First-principles data

formula & functional & remark & log₁₀ of the second-order rate constant (cm³ molecule⁻¹ s⁻¹) in the infinite-pressure limit at 100 °C & log₁₀ of the second-order rate constant (cm³ molecule⁻¹ s⁻¹) in the infinite-pressure limit at 200 °C & log₁₀ of the second-order rate constant (cm³ molecule⁻¹ s⁻¹) in the infinite-pressure limit at 300 °C & log₁₀ of the second-order rate constant (cm³ molecule⁻¹ s⁻¹) in the infinite-pressure limit at 400 °C \\
\hline
protolytic elimination of H$_{2}$ from SiH$_{2}$Cl$_{2}$ + CH$_{3}$C(O)OH to form SiHCl$_{2}$OC(CH$_{3}$)(O) in the gas phase & transition-state theory with Eckart tunneling on r2SCAN-D4//ωB97X-D3(BJ) & the same calculation in ωB97M-V missed its lab check on rates & -22.5 & -21.0 & -20.0 & -19.3 \\
gas-phase protolysis WH2Cp2 + CH3SH → WH(CH3S)Cp2 + H2 & transition-state theory with Eckart tunneling on PBE0-D3(BJ)//ωB97X-D3(BJ) & the same calculation in ωB97M-V missed its lab check on rates & -41.8 & -35.9 & -32.1 & -29.3 \\
abstraction reaction Al(C$_{2}$H$_{5}$)$_{3}$ + CF$_{3}$ → Al(CH$_{3}$CH)(C$_{2}$H$_{5}$)$_{2}$ + CHF$_{3}$ in the gas phase & transition-state theory with Eckart tunneling on PW6B95-D3(BJ)//ωB97X-D3(BJ) & - & -15.8 & -15.5 & -15.2 & -15.0 \\
protolytic elimination of HCl from Ta(CH$_{3}$)$_{3}$Cl$_{2}$ + HCOOH to form Ta(HCOO)(CH$_{3}$)$_{3}$Cl in the gas phase & transition-state theory with Eckart tunneling on ωB97M-V//ωB97X-D3(BJ) & this method missed its lab check on rates & -15.4 & -15.3 & -15.2 & -15.1 \\
protolytic elimination of HF from MoF$_{5}$I + HI to form MoF$_{4}$I$_{2}$ in the gas phase & transition-state theory with Eckart tunneling on CCSD(T)//ωB97X-D3(BJ) & the same calculation in ωB97M-V missed its lab check on rates; its basis overbinds saddles with such heavy atoms, so the barrier is probably too low & -25.4 & -22.8 & -21.1 & -19.9 \\
the gas-phase protolysis Hf(CH3O)2Cl2 + CH3OH → Hf(CH3O)3Cl + HCl & transition-state theory with Eckart tunneling on CCSD(T)//ωB97X-D3(BJ) & the same calculation in ωB97M-V missed its lab check on rates; its basis overbinds saddles with such heavy atoms, so the barrier is probably too low & -16.0 & -15.7 & -15.5 & -15.3 \\
gas-phase protolysis SiH(N(CH3)2)(NH2)2 + NH3 → Si(N(CH3)2)(NH2)3 + H2 & transition-state theory with Eckart tunneling on CCSD(T)//ωB97X-D3(BJ) & the same calculation in ωB97M-V missed its lab check on rates & -35.6 & -31.2 & -28.3 & -26.1 \\
the gas-phase protolysis BBr(OH)2 + H2O → B(OH)3 + HBr & transition-state theory with Eckart tunneling on PW6B95-D3(BJ)//ωB97X-D3(BJ) & the same calculation in ωB97M-V missed its lab check on rates & -18.2 & -17.1 & -16.4 & -15.9 \\